Calculated properties

Formula & Symmetry & Case & Method & Remark & Result \\
\hline
monoclinic HfO2 & P21/c & La atom occupying a Hf lattice site next to the O vacancy, 3-fold Hf-coordinated O site, mean distance 2.08 Å, total magnetic moment 0 μB for q = -1 and 1 μB for q = -2 & HSE06 & from an extrapolated curve; such barriers missed their lab check, and real ones can be far lower & ΔEb for e⁻ capture (Marcus), initial charge state -1 0.10 eV \\
pristine (100) surface of TiN & - & reaction C4H9S* + H2 → BuSH + H* at a full inhibitor layer of butanethiol (bound by BuSH → C4H9S* + ½ H2; 5.6 per nm²), in-plane cell area 1.78 nm² & r2SCAN+rVV10 & this method missed its lab check on layers' densities and losses & adsorbed-product state energy with respect to the isolated reactants 0.53 eV; net reaction energy with reactants and products at infinite separation 1.44 eV; desorption energy of the gaseous by-product 0.91 eV \\
third intermediate in the aqueous cleavage of the Si-N bond of SiF3-N(SiH3)2 (a cluster model of silicon nitride) by H2PO4⁻ & - & 3 further explicit waters, etchant at 1 mol/L, associative path; at this point: adduct & B3LYP-D4/C-PCM & - & distance between the central Si and the leaving N 1.805 Å \\
gaseous SiI(OMe) & - & name: iodo(methoxo)silicon & ωB97X-D3(BJ) & - & E_ZPE 1.192 eV; minimum harmonic frequency ω_min 45 1/cm; highest normal-mode frequency (harmonic) 3156 1/cm \\